First-principles data

B2GP-PLYP-D3(BJ)//ωB97X-D3(BJ) gives O atom loss from gaseous NbOBr3 to form NbBr3 (remark: not checked against measurements) a D_0 of 7.78 eV.

B2GP-PLYP-D3(BJ)//ωB97X-D3(BJ) gives the gas-phase dissociation InMe(OAc) → In(OAc) + CH3 (remark: not checked against measurements) a D_0 of 0.62 eV.

CCSD(T)//ωB97X-D3(BJ) gives the gas-phase dissociation GeMe2Br → GeMe2 + Br (remark: not checked against measurements; a structure keeps a stray imaginary mode) a D_0 of 2.50 eV.

ωB97M-V//ωB97X-D3(BJ) gives the gas-phase dissociation MgCl(OiPr) → MgCl + OiPr (remark: not checked against measurements) a D_0 of 4.12 eV.

ωB97M-V//ωB97X-D3(BJ) gives H atom loss from gaseous ZrH3Cl to form ZrH2Cl (remark: not checked against measurements; a structure keeps a stray imaginary mode) a D_0 of 3.04 eV.

PBE0-D3(BJ)//ωB97X-D3(BJ) gives gas-phase CF3CHFCHF2 fragmentation yielding CHF2CHF and CF3 (parent molecule: 1,1,1,2,3,3-hexafluoropropane) (remark: not checked against measurements) a D_0 of 3.79 eV.

PBE0-D3(BJ)//ωB97X-D3(BJ) gives gas-phase Nb(OH)3 fragmentation yielding Nb(OH)2 and OH (remark: not checked against measurements; a ground state's spin is unsure) a D_0 of 4.22 eV.

r2SCAN-D4//ωB97X-D3(BJ) gives the gas-phase dissociation Htfac → CH3C(O)CHC(CF2)OH + F (parent molecule: trifluoroacetylacetone (enol)) (remark: not checked against measurements) a D_0 of 4.71 eV.

ωB97M-V//ωB97X-D3(BJ) gives the gas-phase dissociation SnMe(OH)2 → SnMe(OH) + OH (remark: not checked against measurements) a D_0 of 2.41 eV.

PBE0-D3(BJ)//ωB97X-D3(BJ) predicts that the gas-phase dissociation Zr(NH2)2(NMe2) → Zr(NH2)2 + NMe2 (remark: not checked against measurements; a ground state's spin is unsure) has a D_0 of 3.95 eV.

r2SCAN-D4//ωB97X-D3(BJ) gives the gas-phase dissociation Si(OH)2(OMe)2 → Si(OH)2(OMe) + OCH3 (remark: not checked against measurements) a D_0 of 4.95 eV.

r2SCAN-D4//ωB97X-D3(BJ) predicts that the gas-phase dissociation Nb(O)H → NbO + H (remark: not checked against measurements) has a D_0 of 2.67 eV.

ωB97M-V//ωB97X-D3(BJ) gives Br atom loss from gaseous NbBr4 to form NbBr3 (remark: not checked against measurements) a D_0 of 3.32 eV.

r2SCAN-D4//ωB97X-D3(BJ) gives the gas-phase dissociation AlH3(NHMe2) → AlH3 + HNMe2 (remark: not checked against measurements) a D_0 of 1.40 eV.

ωB97M-V//ωB97X-D3(BJ) predicts that F atom loss from gaseous HfFCl2 to form HfCl2 (remark: not checked against measurements) has a D_0 of 6.64 eV.

B2GP-PLYP-D3(BJ)//ωB97X-D3(BJ) gives the gas-phase dissociation SiH(SiH3)2 → Si(SiH3)2 + H (remark: not checked against measurements) a D_0 of 3.08 eV.